First-principles data

Calculations on the TaCu2 (11-20) surface (space group P6/mmm) (4.2 Å film) with vdW-DF3-opt1 yield a calculated electronic band gap of 0.00 eV.
Calculations on Nb2Mo2O11 (space group R-3m) with MS2 yield a conduction-band effective mass of 0.67 m0.
Calculations on a Pt-for-Ag substitution (Pt_{Ag}) in Mo6CoAg (space group Pm-3) (1 in 4) with PBEsol yield a ΔE_sub of -2.06 eV.
With HSE06, we obtain for Cs6BiSbTe6 (space group R3m) a formation enthalpy of -0.88 eV atom⁻¹.